DFT results

ordered Cd0.2Zn0.8O in Pca21, No. 29 by r2SCAN meta-GGA → ρ 6.00 g cm⁻³, energy above the lowest-energy combination of other phases 19 meV/atom, cohesive energy per atom 3.66 eV per atom
Sc3Nb2Fe8Zn2 in I-4, (001) surface by r2SCAN meta-GGA → surface formation energy 2.09 J m-2
Al3 La1 Te6 in P2, No. 3 by r²SCAN+rVV10 → average volume per atom 33.4 A^3/atom
A15 Nb3Ge by r2SCAN meta-GGA → ρ 8.56 g cm⁻³, energy above the lowest-energy combination of other phases 50 meV/atom, cohesive energy per atom 6.13 eV per atom, DOS at E_F 1.34 per eV per atom [measured: density 8.47 g/cm³ (β-W type, X-ray density)]
B1 N1 Np1 in Cmcm, No. 63, no spin by r2SCAN meta-GGA → formation energy per atom -0.83 eV per atom
L10-ordered MnGa by r2SCAN meta-GGA → modulus of rigidity 69 GPa, modulus of elasticity in tension 168 GPa
C1 N2 Sc1 Ti2 in Immm, No. 71 by r2SCAN meta-GGA → incompressibility 255 GPa
C3 Co1 Sc2 Ti1 in P4/mmm, No. 123 by DFT (PBEsol) → ρ 4.75 g cm⁻³, energy above the lowest-energy combination of other phases 192 meV/atom, DOS at E_F 0.48 per eV per atom
MgZnBeS3 in R3m by r²SCAN+rVV10 → average volume per atom 18.7 A^3/atom
Be1 F2 in P42/mnm, No. 136 by r²SCAN0 → computed minimum direct band gap 11.72 eV, ρ 1.69 g cm⁻³, energy above the lowest-energy combination of other phases 13 meV/atom [measured: Be1 F2 (amorphous): density 1.986 g/cm³ (298 K)]
Ni2Mn3O8 in C2/m by r2SCAN meta-GGA → ρ 5.37 g cm⁻³, energy above the lowest-energy combination of other phases 34 meV/atom, cohesive energy per atom 4.98 eV per atom
Au1 Ba6 Hf4 O18 Sc1 in Immm, No. 71 by r2SCAN meta-GGA → average volume per atom 14.3 A^3/atom